Computed values

At the DD-PBE0 on HSE06 geometries level, the Va(In) defect in IGZO in P2/m (Ga and Zn ordered in rows, charge -2, spin 1/2, on the In site with 6 O at a mean 2.19 Å, about Cs symmetry, nucleus: In with 6 O at 2.11 to 2.29 Å, 3.97 Å from the atom with the most spin, mean of 2 alike) shows an e²Qq/h of ¹¹⁵In of -139 MHz and a Voronoi spin population of the atom of 0.000 electrons.
At the DD-PBE0 on HSE06 geometries level, Ge on In's site next to interstitial F in bixbyite In2O3 in Ia-3 (charge +1, spin 1/2, on the In site with 6 O at a mean 2.18 Å, about C1 symmetry, nucleus: In with 6 O at 2.12 to 2.28 Å, 3.55 Å from the atom with the most spin) (remark: a lower, rearranged state exists) shows an e²Qq/h of ¹¹⁵In of 144 MHz and a Voronoi spin population of the atom of -0.001 electrons.